Calculated properties

Calculations on a missing Ga atom near the Al₂O₃/Ga-terminated GaAs(001) interface (0.1 Å into the GaAs from interface 1, the upper cation-terminated (001) face of GaAs against Al2O3, at a site bonded to 2 As + 3 O) with r2SCAN (remark: one site in one model; one charge is only metastable; includes a wider rearrangement of the stack; not converged with the cell's size; the same calculation in HSE06 missed its lab check) yield a thermodynamic charge transition level ε(0/-1) referenced to the GaAs valence band maximum of -0.25 eV.
Calculations on missing As atom near the interface of a HfO₂ film on GaAs(110) (7.1 Å into the GaAs from interface 1, the upper (110) face of GaAs against HfO2, at a site bonded to 4 Ga) with r2SCAN (remark: one site in one model; a metastable level in HSE06; the same calculation in HSE06 missed its lab check) yield a thermodynamic charge transition level ε(+1/0) referenced to the GaAs valence band maximum of 0.48 eV and a thermodynamic charge transition level ε(0/-1) referenced to the GaAs valence band maximum of 0.36 eV.